Simulation summary

compound & space group & case & method & remark & result & lab value \\
\hline
perovskite InBiO₃ & #33 & (100) plane strained biaxially by +0.75% & PBEsol & - & onset of strong absorption (10 per μm) 3.032 eV; reflectance at 589 nm 21.89 %; refractive index at 589 nm 2.759; extinction coefficient at 589 nm 0.000; refractive index at 193 nm 1.925; extinction coefficient at 193 nm 1.583 & - \\
In₂MgSiN₄ & #121 & (001) plane strained biaxially by +2.4% & r²SCAN & - & mean electron effective mass 0.20 electron masses & - \\
SnGe2O4 & Pmc21 & - & MACE-MPA-0 (machine-learned potential) & - & volume 14.4 Å³ per atom & - \\
orthorhombic PbCsBr₃ & #62 & - & PBEsol & - & density 5.242 g/cm³; mean distance to the nearest neighbour 3.087 Å; lattice constant a 9.689 Å; lattice constant b 4.547 Å; lattice constant c 16.67 Å; shortest distance from Pb to another atom 2.860 Å & density = 4.87 g/cm³ (orthorhombic, 300 K), a = 5.874 Å (perovskite, on the paper's own axes) \\
Zr₂SrBaO₆ & #25 & - & rigid-ion Morse (force field) & doubtful & shear modulus (Hill average) 101.7 GPa; Young's modulus (Hill average) 257.0 GPa; Poisson's ratio (Hill average) 0.263; longitudinal speed of sound in a polycrystal 7.429 km/s; transverse speed of sound in a polycrystal 4.212 km/s; elastic Debye temperature 570.8 K & - \\
IrNi3Cu6Al2 & P3m1 & - & PET-OMat-S (machine-learned potential) & - & volume 12.1 Å³ per atom & - \\
SnV₃Ge₅ & #5 & - & SOGGA11 & doubtful: it includes the strain energy of another functional's geometry & formation energy -0.20 eV per atom & - \\
GaBN2 & Pmma & - & r2SCAN+rVV10 & - & calculated band gap 2.60 eV & - \\
AuRuTi₄ & #123 & - & MACE-MPA-0 (machine-learned potential) & - & elastic constant C44 80.92 GPa; Poisson's ratio (Hill average) 0.317; longitudinal speed of sound in a polycrystal 5.390 km/s; transverse speed of sound in a polycrystal 2.790 km/s; elastic Debye temperature 367.4 K & - \\
hcp Gd & - & - & PBEsol & - & calculated band gap 0.00 eV & band gap = 0 eV (α, a metal, no gap) \\
SiSe₂ & #164 & (0001) plane strained biaxially by +2.25% & r2SCAN+rVV10 & - & mean electron effective mass 0.32 electron masses & - \\
Ga₇P₅Sb₂ & #160 & (101̄0) plane strained biaxially by +1.5% & PBEsol & - & lattice constant a 3.965 Å; lattice constant c 69.47 Å; density 4.613 g/cm³; mean distance to the nearest neighbour 2.405 Å; shortest distance from P to its first shell of neighbours 2.359 Å; longest distance from P to its first shell of neighbours 2.429 Å & - \\
Y3Ni4Sn4 & Immm & - & r²SCAN & - & density 7.505 g/cm³; mean distance to the nearest neighbour 2.724 Å; lattice constant a 4.345 Å; lattice constant b 7.010 Å; lattice constant c 14.19 Å; mean distance from the Sn site to its first shell of neighbours 2.842 Å & - \\
CuLa₃ & #123 & - & r²SCAN & - & density of states within about 0.2 eV of the Fermi level 1.367 states/eV per atom; mean Fermi velocity 3.321 10⁵ m/s; energy relative to the Pnma structure 24.80 meV/atom & - \\
PdCu2Li2 & R-3m & - & r2SCAN+D3(BJ) & - & density of states within about 0.2 eV of the Fermi level 0.244 states/eV per atom & - \\
GaFePdHf & #119 & sheared by +1.2% between the [001] and [110] axes & MGGAC & - & net magnetic moment 0.00 μB per atom & - \\
ZrTiMn2Cu8Ga4 & I4/mmm & - & r²SCAN & - & density of states within about 0.4 eV of the Fermi level 0.325 states/eV per atom; spin polarisation near the Fermi level 12.17 %; largest spin moment on one atom 3.943 μB & - \\
C20H17ClN2O4 & P1 & at 1.5 GPa & HSE06+D3(BJ) & - & calculated smallest direct gap 3.992 eV & - \\
U3O8 & Cmmm & +0.75% biaxial strain in the (010) plane & PBEsol+SOC & doubtful & net magnetic moment 0.10 μB per atom & - \\
Zr₂YN₃ & #139 & - & RPA@r2SCAN & - & formation energy -1.85 eV per atom & - \\
Ga₄As₃Sb & #215 & - & r²SCAN & - & Poisson's ratio (Hill average) 0.233; Vickers hardness (empirical estimate) 6.533 GPa; longitudinal speed of sound in a polycrystal 4.815 km/s; transverse speed of sound in a polycrystal 2.841 km/s; elastic Debye temperature 323.9 K & - \\
BeCd6Te7 & R3 & on the lattice of BeHg6Te7 & PBEsol & - & bulk modulus 41 GPa & - \\
Ni₃Si & #225 & - & r²SCAN & - & density of states within about 0.2 eV of the Fermi level 0.644 states/eV per atom; mean Fermi velocity 4.696 10⁵ m/s & - \\
ScYO₃ & #31 & - & PBEsol & - & calculated smallest direct gap 2.239 eV & - \\
Cu2RhCo4Ni & P4/mmm & on the lattice of Ir2RhCo4Ni & PBEsol & - & net magnetic moment 1.03 μB per atom & - \\
YSc2InN & P4/mmm & - & HSE06 & doubtful: it includes the strain energy of another functional's geometry & formation energy -1.19 eV per atom & - \\
MnZr₂S₄ & #227 & spin polarization neglected & PBEsol & - & calculated band gap 0.00 eV & - \\
PtCo₃Fe₂ & #164 & uniaxial strain ε = -1.2% along [0001] & EAM (force field) & - & energy relative to the unstrained cell 1.739 meV/atom; uniaxial stress, positive in tension -4.154 GPa & - \\
Zr2Ir2Al3Ga & Cm & +2% biaxial strain in the (010) plane & mBEEF & - & density of states within about 0.2 eV of the Fermi level 0.426 states/eV per atom & - \\
Al₅Co₂Ta & #139 & - & PBEsol & without LO-TO splitting & highest zone-center phonon frequency 394 cm⁻¹ & - \\
C7H9N & Fdd2 & - & DD-r2SCANH & - & calculated smallest direct gap 7.170 eV & - \\
Sn₇Pd₃ & #229 & - & PBEsol & - & density of states within about 0.4 eV of the Fermi level 0.513 states/eV per atom & - \\